First-principles data

crystal; space group; system; functional; remark; result; experimental value
GeSbTe3; R-3; -; HSE12s; -; computed band gap 0.24 eV; -
Cu2CaGeTe4; I-42m; -; PBEsol; doubtful; "mean electronic relative permittivity 12.73; long-wavelength refractive index (mean over directions) 3.568"; -
A15 V3As; -; -; r2SCAN; -; lowest optical phonon at the zone centre (negative if imaginary) 156.3 cm⁻¹; -
Ca2RhCuGa; Imm2; -; r2SCAN+SOC; -; computed band gap 0.00 eV; -
CdHg2Zn2S5; I-4m2; at the lattice parameters of CdHg2Zn2Se5; HSE06; -; computed band gap 1.22 eV; -
Co2Ni3Ag; P4/mmm; +0.75% biaxial strain in the (001) plane; PBEsol; -; "density of states within about 0.2 eV of the Fermi level 1.064 states/eV per atom; spin polarisation near the Fermi level -71.99 %; largest spin moment on one atom 1.757 μB; energy relative to the unstrained cell 0.969 meV/atom; mean in-plane stress, positive in tension 1.618 GPa"; -
CaCd2ZnSe4; R3m; under 2 GPa; r2SCAN; -; volume 27.6 Å³ per atom; -
CaAgSeBr; R-3m; -; LDA; -; lowest optical phonon at the zone centre (negative if imaginary) 39.68 cm⁻¹; -
Ca6S5Se; C2/m; -3% [100] uniaxial strain; evGW0@r2SCAN; -; computed smallest direct gap 4.944 eV; -
In4NAs2Bi; R3m; -; PBEsol; -; bulk modulus 54 GPa; -
CuGa3P2Te2; P-4m2; -; PET-OMat-S+D3(BJ) (machine-learned potential); -; energy of formation -0.27 eV per atom; -
Y2AgSn; Amm2; -; HSE03; -; "density of states within about 0.2 eV of the Fermi level 0.586 states/eV per atom; mean Fermi velocity 3.201 10⁵ m/s"; -
tellurobismuthite (bismuth telluride); -; -; r2SCAN+D3(BJ); -; "lowest optical phonon at the zone centre (negative if imaginary) 38.56 cm⁻¹; mean lattice thermal conductivity at 300 K 1.654 W/(m K); lattice thermal conductivity across the c axis at 300 K 2.194 W/(m K); mean lattice thermal conductivity at 300 K with a single isotope of each element 1.664 W/(m K)"; thermal conductivity = 1.5 W/(m K) (298 K, approximate), thermal conductivity = 1.45 W/(m K) (in the basal plane, lattice part)
TiMoSiC3; P3m1; -; PBEsol; -; "density of states within about 0.4 eV of the Fermi level 0.215 states/eV per atom; shear modulus (Hill average) 60.65 GPa; Young's modulus (Hill average) 165.3 GPa; elastic constant C11 295.4 GPa; elastic constant C12 152.8 GPa; elastic constant C13 168.9 GPa"; -
MgGaAlO4; Imma; -; r2SCAN+D3(BJ); -; energy of formation -2.85 eV per atom; -
CoNi2Pd; R-3m; -; PET-OMat-S (machine-learned potential); -; volume 12.1 Å³ per atom; -